At the r²SCAN level, a (221)-oriented surface of Dy3GaO6 (Cmc21) (remark: may be polar) shows a surface energy of 1.30 J/m².